DFT results

## the gas-phase insertion NiCl2 + SiHCl → Ni(SiHCl2)Cl
ωB97X-D3(BJ) results
remark: an atom bridges the metal and another atom in the product
reaction entropy at 298 K and 1 bar: -158.3 J/(mol K)
zero-point contribution to the reaction enthalpy: 11.4 kJ/mol

## gas-phase reaction SiI3CH3 + HI → SiI4 + CH4
ωB97X-D3(BJ) results
reaction entropy at 298 K and 1 bar: -22.5 J/(mol K)
zero-point contribution to the reaction enthalpy: 8.0 kJ/mol

## gas-phase reaction SiH2(CH3)2 + H2 → SiH3CH3 + CH4
ωB97X-D3(BJ) results
reaction entropy at 298 K and 1 bar: 14.5 J/(mol K)
zero-point contribution to the reaction enthalpy: 14.4 kJ/mol

## bimolecular gas-phase exchange MoO2F2 + SiH2I2 → MoO2FI + SiH2FI
ωB97X-D3(BJ) results
reaction entropy at 298 K and 1 bar: 12.3 J/(mol K)
zero-point contribution to the reaction enthalpy: 1.2 kJ/mol

## oxidative addition reaction NiCl2 + CH3OH → NiH(CH3O)Cl2 in the gas phase
ωB97X-D3(BJ) results
remark: a species has a lower, rearranged form; a species is a high-lying triplet, not what would really form
reaction entropy at 298 K and 1 bar: -122.0 J/(mol K)
zero-point contribution to the reaction enthalpy: -12.5 kJ/mol

## homogeneous gas-phase silylation step AlCl3 + SiH2Cl2 → Al(SiHCl2)Cl2 + HCl
ωB97X-D3(BJ) results
reaction entropy at 298 K and 1 bar: 1.6 J/(mol K)

## the gas-phase reaction MoOF4 + SiCl(OSiH3)3 → MoOClF3 + SiF(OSiH3)3, second reactant: a molecular model of a chloride; surface modeled: silica
ωB97X-D3(BJ) results
reaction entropy at 298 K and 1 bar: 2.3 J/(mol K)

## gas-phase abstraction Ru(Me-amd)2(CO)2 + CH3 → Ru(CH3NC(CH2)NCH3)(Me-amd)(CO)2 + CH4, Me-amd: N,N'-dimethylacetamidinate
ωB97X-D3(BJ) results
reaction entropy at 298 K and 1 bar: -10.0 J/(mol K)
zero-point contribution to the reaction enthalpy: 4.3 kJ/mol

## the gas-phase oxidative addition IrCp + CH3OH → IrH(CH3O)Cp
ωB97X-D3(BJ) results
reaction entropy at 298 K and 1 bar: -191.7 J/(mol K)
zero-point contribution to the reaction enthalpy: 3.1 kJ/mol

## oxidative addition reaction Pt(CH3)2(CO) + N2H4 → Pt(CH3)2(NH2)2(CO) in the gas phase
ωB97X-D3(BJ) results
reaction entropy at 298 K and 1 bar: -175.8 J/(mol K)
zero-point contribution to the reaction enthalpy: 3.8 kJ/mol

## gas-phase reaction of Ir(hfac)(CO)2 with HI giving IrI(CO)2 and hexafluoroacetylacetone (enol form), Hhfac: hexafluoroacetylacetone (enol), hfac: hexafluoroacetylacetonate
ωB97X-D3(BJ) results
reaction entropy at 298 K and 1 bar: 60.4 J/(mol K)
zero-point contribution to the reaction enthalpy: 11.8 kJ/mol

## gas-phase abstraction ScCp2Cl + H → ScCp2 + HCl
ωB97X-D3(BJ) results
reaction entropy at 298 K and 1 bar: 42.6 J/(mol K)
zero-point contribution to the reaction enthalpy: 6.4 kJ/mol